First-principles data

When RuPdGa2 in Fm-3m is calculated with r2SCAN meta-GGA, the dip position in the reflection spectrum is 410 nm and the reflectivity at the dip is 36 %.

When AgZr2HfN in P4/mmm, #123 is calculated with r2SCAN meta-GGA, the dip position in the reflection spectrum is 560 nm and the reflectivity at the dip is 48 %.

We ran r2SCAN meta-GGA on TaZr3Sc3N8 in R-3m, #166 and found that its dip position in the reflection spectrum is 670 nm and its reflectivity at the dip is 4 %.

When IrSrBaSi in R3m, #160 is calculated with r2SCAN+rVV10, the dip position in the reflection spectrum is 670 nm and the reflectivity at the dip is 42 %.

When BaRuSi in Cmcm is calculated with r2SCAN+rVV10, the dip position in the reflection spectrum is 720 nm and the reflectivity at the dip is 29 %.

We ran r2SCAN meta-GGA on ZnHf4 in I4/mmm, #139 and found that its dip position in the reflection spectrum is 460 nm and its reflectivity at the dip is 46 %.

We ran r2SCAN meta-GGA on Pd2Ca3Ge3 in Cmcm, #63 and found that its dip position in the reflection spectrum is 700 nm and its reflectivity at the dip is 40 %.

When Ga5CoHf in P4/mmm, #123 is calculated with r2SCAN meta-GGA, the dip position in the reflection spectrum is 560 nm and the reflectivity at the dip is 46 %.

We ran r2SCAN meta-GGA on ScNbRh2 in P4/mmm and found that its dip position in the reflection spectrum is 410 nm and its reflectivity at the dip is 44 %.

We ran r2SCAN meta-GGA on Rh3TiMg2 in P4/mmm, #123 and found that its dip position in the reflection spectrum is 550 nm and its reflectivity at the dip is 48 %.

We ran r2SCAN meta-GGA on Zn2IrY in Pnma, #62 and found that its dip position in the reflection spectrum is 410 nm and its reflectivity at the dip is 47 %.

When In3Rh2La3Ge in P-62m, #189 is calculated with r2SCAN meta-GGA, the dip position in the reflection spectrum is 690 nm and the reflectivity at the dip is 52 %.